MgNiO2 (magnesium nickel oxide) [I4_1/amd], temperature: 300, mass of: Mg, mass: 58.7 by Boltzmann equation in r2SCAN+U, with Mg's mass set to 58.7 (remark: without scattering by spins) → Tr(κph)/3 at T = 300 K from the phonon Boltzmann equation at the r2SCAN+U level, with one atomic species assigned a different mass 38.33 W/mK, κL along the highest-κL direction with one element's mass modified (BTE, r²SCAN+U, 300 K) 38.71 W/mK, lattice thermal conductivity along the least conductive direction at 300 K (BTE, r2SCAN+U, atomic mass of one element modified) 37.57 W/mK, lattice thermal conductivity anisotropy ratio κ_max/κ_min at 300 K (BTE, r2SCAN+U, one element's mass changed) 1.03, average isotopically pure lattice thermal conductivity at 300 K (BTE, r2SCAN+U, atomic mass of one element modified) 39.54 W/mK, lattice thermal conductivity along the a axis at 300 K from the Boltzmann transport equation using r²SCAN+U, with the mass of one element altered 38.71 W/mK